With r2SCAN+U shifted to the HSE06 gap, we obtain for TmCrO3 in Pnma (remark: 4f levels left out) a direct absorption edge (α = 1 μm⁻¹) of 4.68 eV, a computed blueshift of the absorption onset from the bandgap of 0.23 eV, a direct absorption edge (α = 10 μm⁻¹) of 5.29 eV, a direct absorption coefficient at 589 nm of 0.00 per μm and an ideal solar cell efficiency η (thickness L = 0.5 μm, direct absorption) of 0.0 %.
Calculations on SrYGa₃O₇ in Cmm2 with r2SCAN shifted to the HSE06 gap yield a direct absorption edge (α = 1 μm⁻¹) of 5.01 eV, a computed blueshift of the absorption onset from the bandgap of 0.03 eV, a direct absorption edge (α = 10 μm⁻¹) of 5.77 eV, a direct absorption coefficient at 589 nm of 0.00 per μm and an ideal solar cell efficiency η (thickness L = 0.5 μm, direct absorption) of 0.0 %.
Calculations on Mn₂(SO₃)(OH)₂ in Pnma with r2SCAN+U shifted to the HSE06 gap yield a direct absorption edge (α = 1 μm⁻¹) of 5.32 eV, a computed blueshift of the absorption onset from the bandgap of 0.26 eV, a direct absorption edge (α = 10 μm⁻¹) of 5.95 eV, a direct absorption coefficient at 589 nm of 0.00 per μm and an ideal solar cell efficiency η (thickness L = 0.5 μm, direct absorption) of 0.0 %.
With r2SCAN shifted to the HSE06 gap, we obtain for K₂Pd(NO₃)₄ in P2₁/c a direct absorption edge (α = 1 μm⁻¹) of 4.96 eV, a computed blueshift of the absorption onset from the bandgap of 0.90 eV, a direct absorption edge (α = 10 μm⁻¹) of 5.17 eV, a direct absorption coefficient at 589 nm of 0.00 per μm and an ideal solar cell efficiency η (thickness L = 0.5 μm, direct absorption) of 0.0 %.
With r2SCAN+rVV10 shifted to the HSE06 gap, we obtain for Ba(SH)I in P63mc a direct absorption edge (α = 1 μm⁻¹) of 5.03 eV, a computed blueshift of the absorption onset from the bandgap of 0.20 eV, a direct absorption edge (α = 10 μm⁻¹) of 5.41 eV, a direct absorption coefficient at 589 nm of 0.00 per μm and an ideal solar cell efficiency η (thickness L = 0.5 μm, direct absorption) of 0.0 %.
With r2SCAN+rVV10 shifted to the HSE06 gap, we obtain for C₂₂H₃₂N₂O₁₁ in P1 a direct absorption edge (α = 1 μm⁻¹) of 5.58 eV, a computed blueshift of the absorption onset from the bandgap of 0.07 eV, a direct absorption edge (α = 10 μm⁻¹) of 5.60 eV, a direct absorption coefficient at 589 nm of 0.00 per μm and an ideal solar cell efficiency η (thickness L = 0.5 μm, direct absorption) of 0.0 %.
Calculations on C₁₂H₁₀Cl₂N₆O₈ in P1̄ with r2SCAN+rVV10 shifted to the HSE06 gap yield a direct absorption edge (α = 1 μm⁻¹) of 2.99 eV, a computed blueshift of the absorption onset from the bandgap of 0.02 eV, a direct absorption edge (α = 10 μm⁻¹) of 4.17 eV, a direct absorption coefficient at 589 nm of 0.00 per μm and an ideal solar cell efficiency η (thickness L = 0.5 μm, direct absorption) of 3.3 %.
With r2SCAN+rVV10 shifted to the HSE06 gap, we obtain for NH₄F·NH₃ in Pca2₁ a direct absorption edge (α = 1 μm⁻¹) of 6.73 eV, a computed blueshift of the absorption onset from the bandgap of 0.19 eV, a direct absorption edge (α = 10 μm⁻¹) of 8.16 eV, a direct absorption coefficient at 589 nm of 0.00 per μm and an ideal solar cell efficiency η (thickness L = 0.5 μm, direct absorption) of 0.0 %.
Calculations on KPbCrF₆ in P3̄1c with r2SCAN+U shifted to the HSE06 gap yield a direct absorption edge (α = 1 μm⁻¹) of 5.31 eV, a computed blueshift of the absorption onset from the bandgap of 0.23 eV, a direct absorption edge (α = 10 μm⁻¹) of 6.80 eV, a direct absorption coefficient at 589 nm of 0.00 per μm and an ideal solar cell efficiency η (thickness L = 0.5 μm, direct absorption) of 0.0 %.
Calculations on Na₂LaYS₄ in P2/m with r2SCAN shifted to the HSE06 gap yield a direct absorption edge (α = 1 μm⁻¹) of 3.75 eV, a computed blueshift of the absorption onset from the bandgap of 0.45 eV, a direct absorption edge (α = 10 μm⁻¹) of 3.92 eV, a direct absorption coefficient at 589 nm of 0.00 per μm and an ideal solar cell efficiency η (thickness L = 0.5 μm, direct absorption) of 0.4 %.
With r2SCAN shifted to the HSE06 gap, we obtain for CsBF₄ in Pnma a direct absorption edge (α = 1 μm⁻¹) of 10.76 eV, a computed blueshift of the absorption onset from the bandgap of 0.72 eV, a direct absorption edge (α = 10 μm⁻¹) of 11.26 eV, a direct absorption coefficient at 589 nm of 0.00 per μm and an ideal solar cell efficiency η (thickness L = 0.5 μm, direct absorption) of 0.0 %.
With r2SCAN+U+rVV10 shifted to the HSE06 gap, we obtain for Mg3MnBr8 in R-3m a direct absorption edge (α = 1 μm⁻¹) of 5.56 eV, a computed blueshift of the absorption onset from the bandgap of 0.73 eV, a direct absorption edge (α = 10 μm⁻¹) of 5.88 eV, a direct absorption coefficient at 589 nm of 0.00 per μm and an ideal solar cell efficiency η (thickness L = 0.5 μm, direct absorption) of 0.0 %.
With r2SCAN+rVV10 shifted to the HSE06 gap, we obtain for Tl₃TaSeS₃ in R3m a direct absorption edge (α = 1 μm⁻¹) of 2.92 eV, a computed blueshift of the absorption onset from the bandgap of 0.07 eV, a direct absorption edge (α = 10 μm⁻¹) of 3.13 eV, a direct absorption coefficient at 589 nm of 0.00 per μm and an ideal solar cell efficiency η (thickness L = 0.5 μm, direct absorption) of 5.7 %.
With r2SCAN+rVV10 shifted to the HSE06 gap, we obtain for SrSnS3 in R-3 a direct absorption edge (α = 1 μm⁻¹) of 2.95 eV, a computed blueshift of the absorption onset from the bandgap of 0.37 eV, a direct absorption edge (α = 10 μm⁻¹) of 3.11 eV, a direct absorption coefficient at 589 nm of 0.00 per μm and an ideal solar cell efficiency η (thickness L = 0.5 μm, direct absorption) of 5.2 %.
Calculations on columbite-type ZnV₂O₆ with r2SCAN shifted to the HSE06 gap yield a direct absorption edge (α = 1 μm⁻¹) of 3.54 eV, a computed blueshift of the absorption onset from the bandgap of 0.03 eV, a direct absorption edge (α = 10 μm⁻¹) of 3.64 eV, a direct absorption coefficient at 589 nm of 0.00 per μm and an ideal solar cell efficiency η (thickness L = 0.5 μm, direct absorption) of 1.1 %.
Calculations on Rb₂Al₂Si₃O₁₀ in Fdd2 with r2SCAN shifted to the HSE06 gap yield a direct absorption edge (α = 1 μm⁻¹) of 7.35 eV, a computed blueshift of the absorption onset from the bandgap of 0.83 eV, a direct absorption edge (α = 10 μm⁻¹) of 8.31 eV, a direct absorption coefficient at 589 nm of 0.00 per μm and an ideal solar cell efficiency η (thickness L = 0.5 μm, direct absorption) of 0.0 %.
With r2SCAN+rVV10 shifted to the HSE06 gap, we obtain for Yb(IO₃)₃·2H₂O in P1̄ a direct absorption edge (α = 1 μm⁻¹) of 4.45 eV, a computed blueshift of the absorption onset from the bandgap of 0.03 eV, a direct absorption edge (α = 10 μm⁻¹) of 7.76 eV, a direct absorption coefficient at 589 nm of 0.00 per μm and an ideal solar cell efficiency η (thickness L = 0.5 μm, direct absorption) of 0.0 %.
Calculations on C₁₆H₂₃NO₈ in P1 with r2SCAN+rVV10 shifted to the HSE06 gap yield a direct absorption edge (α = 1 μm⁻¹) of 3.94 eV, a computed blueshift of the absorption onset from the bandgap of 0.01 eV, a direct absorption edge (α = 10 μm⁻¹) of 4.86 eV, a direct absorption coefficient at 589 nm of 0.00 per μm and an ideal solar cell efficiency η (thickness L = 0.5 μm, direct absorption) of 0.0 %.
Calculations on NaBaNdGe₃O₉ in P2₁2₁2₁ with r2SCAN shifted to the HSE06 gap (remark: 4f levels left out) yield a direct absorption edge (α = 1 μm⁻¹) of 5.59 eV, a computed blueshift of the absorption onset from the bandgap of 0.18 eV, a direct absorption edge (α = 10 μm⁻¹) of 6.36 eV, a direct absorption coefficient at 589 nm of 0.00 per μm and an ideal solar cell efficiency η (thickness L = 0.5 μm, direct absorption) of 0.0 %.
Calculations on NaPr₂(SO₄)₂F₃ in C2/c with r2SCAN shifted to the HSE06 gap (remark: 4f levels left out) yield a direct absorption edge (α = 1 μm⁻¹) of 8.26 eV, a computed blueshift of the absorption onset from the bandgap of 0.08 eV, a direct absorption edge (α = 10 μm⁻¹) of 8.49 eV, a direct absorption coefficient at 589 nm of 0.00 per μm and an ideal solar cell efficiency η (thickness L = 0.5 μm, direct absorption) of 0.0 %.
With r2SCAN+rVV10 shifted to the HSE06 gap, we obtain for Ba2TiS4 in Pnma a direct absorption edge (α = 1 μm⁻¹) of 3.21 eV, a computed blueshift of the absorption onset from the bandgap of 0.25 eV, a direct absorption edge (α = 10 μm⁻¹) of 3.38 eV, a direct absorption coefficient at 589 nm of 0.00 per μm and an ideal solar cell efficiency η (thickness L = 0.5 μm, direct absorption) of 2.7 %.
With r2SCAN+U shifted to the HSE06 gap, we obtain for LiSrLa₃FeO₈ in Amm2 a direct absorption edge (α = 1 μm⁻¹) of 3.29 eV, a computed blueshift of the absorption onset from the bandgap of 0.11 eV, a direct absorption edge (α = 10 μm⁻¹) of 3.71 eV, a direct absorption coefficient at 589 nm of 0.00 per μm and an ideal solar cell efficiency η (thickness L = 0.5 μm, direct absorption) of 1.8 %.
With r2SCAN+U shifted to the HSE06 gap, we obtain for TlCaUCl₆ in P3̄1c a direct absorption edge (α = 1 μm⁻¹) of 3.14 eV, a computed blueshift of the absorption onset from the bandgap of 0.01 eV, a direct absorption edge (α = 10 μm⁻¹) of 3.50 eV, a direct absorption coefficient at 589 nm of 0.00 per μm and an ideal solar cell efficiency η (thickness L = 0.5 μm, direct absorption) of 3.1 %.
With r2SCAN shifted to the HSE06 gap, we obtain for RaPb₃O₄ in P6̄2c a direct absorption edge (α = 1 μm⁻¹) of 2.93 eV, a computed blueshift of the absorption onset from the bandgap of 0.04 eV, a direct absorption edge (α = 10 μm⁻¹) of 3.98 eV, a direct absorption coefficient at 589 nm of 0.00 per μm and an ideal solar cell efficiency η (thickness L = 0.5 μm, direct absorption) of 5.1 %.